HSE06 hybrid DFT gives As on Hf's site in monoclinic HfO2 (P21/c) (net spin 1 μB at charge 0 and 0 μB at charge -1) (remark: one charge is never the lowest (negative U); such values missed their lab check) a relaxation energy (charge 0, from the geometry of charge -1) of 0.99 eV, a Huang Rhys factor (charge 0, from the geometry of charge -1) of 23, an effective phonon energy (charge 0, along the 0/-1 configuration coordinate) of 37 meV, a relaxation energy (charge -1, from the geometry of charge 0) of 1.22 eV, a Huang Rhys factor (charge -1, from the geometry of charge 0) of 28 and an effective phonon energy (charge -1, along the 0/-1 configuration coordinate) of 38 meV.
HSE06 hybrid DFT gives Re_i in diamond cubic silicon (μ_tot(q = 0) = 1 μB, μ_tot(q = -1) = 2 μB) (remark: the spin is unsure; such values missed their lab check) a relaxation energy (charge 0, from the geometry of charge -1) of 0.02 eV, a Huang Rhys factor (charge 0, from the geometry of charge -1) of 0.77, an effective phonon energy (charge 0, along the 0/-1 configuration coordinate) of 30 meV, a relaxation energy (charge -1, from the geometry of charge 0) of 0.02 eV, a Huang Rhys factor (charge -1, from the geometry of charge 0) of 0.75 and an effective phonon energy (charge -1, along the 0/-1 configuration coordinate) of 30 meV.
DD-r²SCAN gives Zn_Si in β-silicon nitride (μ_tot(q = -1) = 1 μB, μ_tot(q = -2) = 0 μB) (remark: such values missed their lab check) a relaxation energy (charge -1, from the geometry of charge -2) of 0.85 eV, a Huang Rhys factor (charge -1, from the geometry of charge -2) of 12, an effective phonon energy (charge -1, along the -1/-2 configuration coordinate) of 61 meV, a relaxation energy (charge -2, from the geometry of charge -1) of 0.97 eV, a Huang Rhys factor (charge -2, from the geometry of charge -1) of 12 and an effective phonon energy (charge -2, along the -1/-2 configuration coordinate) of 71 meV.
DD-r²SCAN gives a vanadium-on-silicon substitution in α-quartz silicon dioxide (P3_221) (μ_tot(q = 0) = 1 μB, μ_tot(q = -1) = 2 μB) (remark: such values missed their lab check) a relaxation energy (charge 0, from the geometry of charge -1) of 1.45 eV, a Huang Rhys factor (charge 0, from the geometry of charge -1) of 26, an effective phonon energy (charge 0, along the 0/-1 configuration coordinate) of 48 meV, a relaxation energy (charge -1, from the geometry of charge 0) of 1.45 eV, a Huang Rhys factor (charge -1, from the geometry of charge 0) of 28 and an effective phonon energy (charge -1, along the 0/-1 configuration coordinate) of 44 meV.
DD-r²SCAN predicts that Sc_Ga-Vac_N in wurtzite gallium(III) nitride (μ_tot(q = 0) = 1 μB, μ_tot(q = -1) = 2 μB) (remark: the spin is unsure; such values missed their lab check) has a relaxation energy (charge 0, from the geometry of charge -1) of 0.64 eV, a Huang Rhys factor (charge 0, from the geometry of charge -1) of 19, an effective phonon energy (charge 0, along the 0/-1 configuration coordinate) of 29 meV, a relaxation energy (charge -1, from the geometry of charge 0) of 0.64 eV, a Huang Rhys factor (charge -1, from the geometry of charge 0) of 18 and an effective phonon energy (charge -1, along the 0/-1 configuration coordinate) of 30 meV.
HSE06 hybrid DFT gives Al on Zn's site next to a vacancy of O in InGaZnO4 (P2/m) (with its cations ordered, on the O site with 3 In + 1 Zn neighbours at a mean 2.12 Å, net spin 0 μB at charge +3 and 1 μB at charge +2) (remark: one charge is never the lowest (negative U); the pair isn't bound at some charges; such values missed their lab check) a relaxation energy (charge +3, from the geometry of charge +2) of 0.96 eV, a Huang Rhys factor (charge +3, from the geometry of charge +2) of 36, an effective phonon energy (charge +3, along the +3/+2 configuration coordinate) of 22 meV, an effective phonon energy (charge +2, along the +3/+2 configuration coordinate) of 20 meV and an emission width at 0 K (hole capture at charge +2) of 0.44 eV.
HISS predicts that Re_Si in zincblende SiGe (ordered compound, not a random alloy, M_tot(q = +1) = 2 μB, M_tot(q = 0) = 1 μB) (remark: such values missed their lab check) has a relaxation energy (charge +1, from the geometry of charge 0) of 0.06 eV, a Huang Rhys factor (charge +1, from the geometry of charge 0) of 2.2, an effective phonon energy (charge +1, along the +1/0 configuration coordinate) of 26 meV, a relaxation energy (charge 0, from the geometry of charge +1) of 0.06 eV, a Huang Rhys factor (charge 0, from the geometry of charge +1) of 2.3 and an effective phonon energy (charge 0, along the +1/0 configuration coordinate) of 27 meV.